At the rev-vdW-DF2//r2SCAN+rVV10 level, the etch step (*O)SiF3 + HF(g) + HF(g) → *OH + HF(g) + SiF4(g) (HF breaking the last Si-O back bond, with a second HF as the proton's relay; once the site has reacted with 1 HF) on F-terminated α-quartz SiO2(0001) (9.7 F/nm²) (periodic slab with a lateral area of 1.44 nm²) (remark: r2SCAN+rVV10 missed its lab check on barriers; a higher saddle may lie on the way; the saddle covers only a later part of the step) shows an E(TS) − E(separated reactants) of 0.84 eV. At the optB88-vdW//r2SCAN+rVV10 level, the reaction HfCl4 → HfCl3* + Cl* at a full inhibitor layer of 3-hexyne (bound by hexyne → C6H9* + ½ H2; 3.2 per nm²), less one molecule per cell, on clean Ru(0001) surface (lateral cell area: 1.57 nm²) (remark: not checked against measurements; the top may be a constrained point on the way into the layer) shows an apparent barrier (transition state vs. separated reactants) of -0.18 eV and an increase in TS energy caused by the inhibitor, relative to the uninhibited surface, each at its best site of 2.06 eV. At the rev-vdW-DF2//r2SCAN+rVV10 level, the reaction MoCl5 → MoCl4* + Cl* at a full inhibitor layer of 1,2,4-triazole (bound by triazole → C2H3N3*; 2.7 per nm²), less one molecule per cell, on clean W(110) surface (lateral cell area: 1.48 nm²) (remark: not checked against measurements) shows an apparent barrier (transition state vs. separated reactants) of -6.01 eV, an activation barrier from the adsorbed state of 0.19 eV, an increase in TS energy caused by the inhibitor, relative to the uninhibited surface, each at its best site of 0.13 eV and a reaction energy from the separated reactants to the adsorbed products of -6.06 eV.